Calculated properties

- SnZr2Pb3O9 (P4mm): DFT (PBEsol) enthalpy of formation -2.19 eV/atom